Calculated properties

At the r²SCAN+rVV10 level, monoclinic Al2 Br6 I2 Pb1 (space group C2/m, no. 12) shows a bulk over shear modulus of 2.56, a longitudinal sound speed of 1.94 km/s, a transverse sound speed of 0.98 km/s, a mean sound speed of 1.10 km/s, a Debye temperature of 99 K and a minimum lattice thermal conductivity of 0.20 W/(m K).

According to r²SCAN+rVV10, rhombohedral Se3 Si1 Te4 Y8 (space group R-3m, no. 166) (remark: metallic, and in good metals electrons carry most of the heat) has a bulk over shear modulus of 1.70, a longitudinal sound speed of 4.71 km/s, a transverse sound speed of 2.70 km/s, a mean sound speed of 3.00 km/s, a Debye temperature of 300 K and a minimum lattice thermal conductivity of 0.63 W/(m K).

According to r²SCAN+U, cubic Cu3 La1 Ni4 O12 (space group Im-3, no. 204) (remark: metallic, and in good metals electrons carry most of the heat) has a bulk over shear modulus of 2.13, a longitudinal sound speed of 7.00 km/s, a transverse sound speed of 3.76 km/s, a mean sound speed of 4.20 km/s, a Debye temperature of 590 K and a minimum lattice thermal conductivity of 1.8 W/(m K).

According to r2SCAN, Cs2LiNd(BO3)2 (space group Pbcm) has a bulk over shear modulus of 2.08, a longitudinal sound speed of 4.47 km/s, a transverse sound speed of 2.42 km/s, a mean sound speed of 2.70 km/s, a Debye temperature of 322 K and a minimum lattice thermal conductivity of 0.83 W/(m K).